Calculated properties

When breakdown of CCH2CH2CCCH2CHC* into CCH2CH2C* and CCH2CHC* on an Ir(211) surface carrying a preadsorbed O layer of 3.7 atoms per nm² (1.09 nm² cell) is calculated with harmonic transition-state theory on rev-vdW-DF2 (remark: this method missed its lab check on clean surfaces' barriers; the layer rearranges into a higher form than its reference, and a lower one may exist), the base-10 logarithm of the forward reaction rate constant in s⁻¹ at 200 °C is 3.4, the base-10 logarithm of the forward reaction rate constant in s⁻¹ at 300 °C is 5.0 and the base-10 logarithm of the forward reaction rate constant in s⁻¹ at 400 °C is 6.2. When outward F diffusion at CoAl(110) (Al/Co termination) (1.5 F atoms/nm², from its most stable site up to 2.15 Å deep to that on the surface) is calculated with RPBE on rescaled rev-vdW-DF2 geometries (remark: not checked against measurements), the overall ΔE‡ (no ZPE correction) is 0.04 eV. When Li2AgSn in F-43m (r2SCAN structure) is calculated with r²SCAN with spin–orbit coupling + Boltzmann transport with a constant relaxation time (remark: the same calculation in r2SCAN missed its lab check on Hall coefficients for a constant mean free path), the ordinary Hall effect (OHE) coefficient at 295 K (weak field, negative for electrons) is 2.12 ×10⁻¹⁰ m³/C. When a B_N center in w-indium nitride is calculated with r²SCAN with HSE06 band edges (remark: this method missed its lab check), the most positive stable charge is 2 e and the lowest stable net charge is 0.00 e. We ran DFT-r2SCAN on O_i–Sn_Hf in monoclinic hafnium oxide (charge +2, atom: Sn with 7 O at 2.04 to 2.44 Å, part of the defect) and found that its Sn Bader charge q (ground state) is 2.55 e. We ran DFT-r2SCAN on F on O's site next to F on O's site in Si2N2O in Cmc21 (charge 0, C1 symmetry, atom: the defect's F with the longer distance to its nearest Si, with 2 Si as neighbours) and found that its Si–F–Si bond angle is 151 degrees. We ran r²SCAN with HSE06 band edges on an As_O center in alpha-alumina in R-3c (in the growth that favours it most, with chemical potentials relative to the elements of 0 eV for As and -4.68 eV for O) (remark: not checked against measurements) and found that its energy of formation for net charge +2 with the electron chemical potential at the VBM is 1.02 eV, its energy of formation for net charge +1 with the electron chemical potential at the VBM is 4.18 eV, its energy of formation for net charge 0 with the electron chemical potential at the VBM is 7.96 eV, its energy of formation for net charge -1 with the electron chemical potential at the VBM is 12.79 eV and its defect formation enthalpy with the Fermi energy at midgap is 7.96 eV. We ran DD-RSH-CAM on a Sn_Mg center in rutile magnesium fluoride in P42/mnm and found that its r_min(Sn–F), charge state q = +2 is 1.94 Å, its distance of the Sn atom from the lattice site, charge +2 is 0.00 Å, its r_min(Sn–F), charge state q = 0 is 2.25 Å, its distance of the Sn atom from the lattice site, charge 0 is 0.14 Å, its r_min(Sn–F), charge state q = -1 is 2.29 Å and its distance of the Sn atom from the lattice site, charge -1 is 0.02 Å. We ran HSE06 on r²SCAN geometries on a Ga atom (bonded to 4 O; 3.58 Å from the defect) at an O vacancy holding one H (charge +1; as H on metal; the missing O was bonded to 1 In, 1 Ga and 2 Zn; nearest metals Zn at 2.1 Å, Ga at 2.1 Å, In at 2.1 Å, Zn at 2.3 Å and Zn at 3.3 Å) in amorphous InGaZnO4 (remark: such values missed their lab check; a learned potential made the glass) and found that its ⁷¹Ga quadrupolar coupling constant C_Q is 16.9 MHz. We ran PBE0-D3(BJ)//ωB97X-D3(BJ) on dissociative electron attachment to gas-phase GaBr3(C2H4) yielding Br⁻ and GaBr2(C2H4) (remark: not checked against measurements) and found that its thermochemical onset at 0 K is 0.13 eV. When a free-standing ZrO2 slab (parent phase: monoclinic P21/c, orientation: (010), cation layers: 6) (with 2 × (O replaced by NH) on each face per 27 Å² cell) is calculated with r²SCAN+rVV10 (remark: not checked against measurements), the in-plane surface stress τ in the direction of the 5.13 Å cell vector (positive in tension) is -1.47 N/m, the surface stress σ_s perpendicular to the 5.13 Å cell vector (negative if compressive) is 1.90 N/m and the absolute shear surface stress along the 5.13 Å lattice vector is 1.26 N/m. We ran r²SCAN+rVV10 on the band of the bend of NH bonded to three Ga (the lower in wavenumber of 2 such; 2 modes per cell) on (10-10) face of GaN whose topmost Ga atoms each carry one OH and whose topmost N atoms each carry one H (1.0 nm² cell) (remark: not checked against measurements) and found that its IR intensity per cell with the field normal to the surface is 0.1 km/mol. When iPrOH adsorbed on bare α-quartz SiO2(0001), closed by siloxane bridges (coverage 0.70 per nm², intact) is calculated with ωB97M-V//r²SCAN+rVV10 (remark: not checked against measurements), the adsorption energy (negative if bound) is -0.35 eV. We ran ωB97M-V/C-PCM//B3LYP-D4 on the aqueous cleavage of the Ge-S bond of Ge(OH)3-SGeH3 (a cluster model of sulfur-passivated germanium) by F⁻ (3 further explicit waters, etchant at 1 mol/L, associative path) (remark: this method missed its lab check) and found that its G(reactant complex) − G(separated reactants) at 25 °C is 6.8 kJ/mol, its ΔG‡(TS1) vs. separated reactants (Ge–F formation, 25 °C) is 26.2 kJ/mol, its free energy of the adduct intermediate relative to the isolated reactants at 25 °C is 0.2 kJ/mol, its G_rel(TS2) at 25 °C (Ge–S bond rupture, isolated reactants = 0) is 25.0 kJ/mol and its Gibbs free energy of the product complex relative to the separated reactants at 25 °C is 17.4 kJ/mol. When a C atom (in C3H9Si; bonded to 3 H and Si; one of 3 alike) of the adsorbed product of the step SiMe3Cl → SiMe3* + Cl* on clean Si(100)-p(2×2) with buckled dimers (coverage 0.85 per nm²) is calculated with HSE06 ΔSCF on r²SCAN+rVV10 geometries (remark: not checked against measurements; the product may have lower forms), the C 1s XPS chemical shift vs. C bonded to 3 H and one Si in gas-phase TMCS is -1.16 eV. When monoclinic ZrO2 (P21/c) alloyed with Si at 6.25% of the metal sites (clamped to the polar phase's (001) plane at -2% biaxial strain, in its own lowest orientation, one quasi-random Zr30Si2O64 cell) is calculated with DFT (LDA) (remark: not checked against measurements; the monoclinic phase is strongly distorted), the mean static dielectric constant at fixed strain is 19.2, the static ε^S_33 in the film frame, long axis along the normal and twofold axis in the plane is 17.4, the mean high-frequency relative permittivity is 5.20, the smallest eigenvalue of the static ε_r tensor at zero strain change is 17.1, the second-largest principal static permittivity at constant strain is 18.4 and the highest principal static k value at fixed strain is 22.1. We ran PBEsol on HSE06 geometries on V_O–N_O in zircon-type hafnium silicate (charge +2, spin 1/2, about Cs symmetry, nucleus: O with 1 Si at 1.63 Å and 2 Hf at 2.09 to 2.35 Å, 2.91 Å from the atom with the most spin, mean of 2 alike) and found that its ¹⁷O A_iso is -4.41 MHz, its A_dip(¹⁷O) (A∥ = A_iso + 2A_dip) is -3.38 MHz, its C_Q(¹⁷O) is -2.52 MHz and its atomic spin population (Voronoi partitioning) is 0.020 electrons. We ran dielectric-dependent range-separated hybrid r²SCAN on Cl-for-P substitution in suspended monolayer black phosphorus and found that its q at E_F = E_VBM + E_g/2 is 0.00 e, its stable charge state, max. is 0.00 e and its lower end of the range of stable charges is -1 e. We ran r²SCAN+rVV10 on a slab of Pca2_1 Hf0.5Zr0.5O2(001) in contact on both sides with the (001) surface of short-circuited copper electrodes (8 cation planes thick, ordered alloy, fcc Cu strained to fit the film, abrupt single-domain model, polarization counted from cubic fluorite, planes counted from the interface that the polarization points away from) (remark: not checked against measurements) and found that its cation–anion polar displacement along the film normal in cation plane 2 is 0.30 Å, its cation–anion polar displacement along the film normal in cation plane 3 is 0.31 Å, its cation–anion polar displacement along the film normal in cation plane 4 is 0.31 Å, its cation–anion polar displacement along the film normal in cation plane 5 is 0.31 Å, its cation–anion polar displacement along the film normal in cation plane 6 is 0.32 Å and its cation–anion polar displacement along the film normal in cation plane 7 is 0.33 Å. When the splitting of Al(C2H5)Br2* into AlBr2* and C2H5* on the Al3Ti(110) surface with aluminum as the outermost layer is calculated with optB88-vdW//rev-vdW-DF2 (remark: the same calculation in rev-vdW-DF2 missed its lab check), the reaction barrier measured from the adsorbed reactant is 0.39 eV and the transition-state energy referenced to the vapour-phase reactant is -1.54 eV. When the reaction Mo(PhEt)2(g) → Mo(s) + 3/2 cyclo[C(CHCH2)CHCHCHCHCH](g) + 2 C2H4(g) (PhEt: ethylbenzene) is calculated with rev-vdW-DF2 (remark: this method missed its lab check, putting depositions too far uphill), the reaction energy from total electronic energies is 1.72 eV, the reaction Gibbs energy at 200 °C with all gaseous species at partial pressures of 1 bar is -0.67 eV, the reaction Gibbs energy at 300 °C with all gaseous species at partial pressures of 1 bar is -1.13 eV and the reaction Gibbs energy at 400 °C with all gaseous species at partial pressures of 1 bar is -1.58 eV. When an O vacancy at the 180° domain wall on (010) in polar orthorhombic (Pca2₁) Hf0.5Zr0.5O2 (with the tetragonal pattern kept and the polar layers in register, cations ordered in planes that alternate along c, charge 0, defect at (0.25, 0.25, 0.25) of the non-polar parent's cell, 4-fold O site, one defect per 53 Å² of wall) is calculated with r²SCAN on r²SCAN+rVV10 geometries (remark: not checked against measurements), the binding energy of the defect to the domain wall, positive for attraction is -0.002 eV and the abs(ΔE) between the two domains is 0.025 eV. We ran HSE06 on r²SCAN+rVV10 geometries on magnesium and zirconium co-doped AlN, rocksalt phase, at 16.7% and 16.7% of the cation sites, respectively (stress-free, one quasi-random Al32Mg8Zr8N48 cell) (remark: not checked against measurements) and found that its VBM relative to wurtzite, aligned at the anions is 0.14 eV and its CBO with respect to the wurtzite phase (anion-aligned, positive if higher than in wurtzite) is -0.37 eV. When the reaction HfCl4 → HfCl3* + Cl* at a full inhibitor layer of trimethoxy(propyl)silane (bound by Si(nPr)(OMe)3 → SiC5H13O2* + CH3O*; 1.3 per nm²) on bare C54-TiSi2(001) (1.57 nm² cell) is calculated with rev-vdW-DF2//r²SCAN+rVV10 (remark: not checked against measurements; from a constrained structure, not a true saddle; the inhibitors move aside, over an unknown barrier; the slab has a lower form), the transition-state level, with the zero of energy at the separated reactants is -2.48 eV and the ΔE_TS, inhibited minus uninhibited surface, each at its best site is 0.74 eV.